Computed values

diamond cubic Si (No. 227), N–As complex (N<sub>i</sub>–As<sub>Si</sub>), charge +1, spin 1/2, about C1 symmetry, nucleus: Si with 1 N at 1.74 Å, 2 Si at 2.33 to 2.46 Å and 1 As at 2.40 Å, 2.98 Å from the atom with the most spin / r2SCAN on HSE06 geometries (remark: this charge is never the stable one; the isotropic part lacks core polarization) / Si-29 contact hyperfine constant -82.9 MHz / axial spin-dipolar term b of the ²⁹Si A-tensor (A∥ = a<sub>iso</sub> + 2b) -1.09 MHz
beta-Si3N4 (P63/m), Si on N's site next to interstitial H, charge +1, spin 1/2, on the N site with 3 Si at a mean 1.74 Å, about Cs symmetry, nucleus: Si with 3 N at 1.72 to 1.75 Å and 1 Si at 2.19 Å, 2.19 Å from the atom with the most spin, mean of 2 alike / PBEsol on HSE06 geometries (remark: this charge is never the stable one; the isotropic part lacks core polarization) / Si-29 contact hyperfine constant -22.5 MHz / axial spin-dipolar term b of the ²⁹Si A-tensor (A∥ = a<sub>iso</sub> + 2b) -4.09 MHz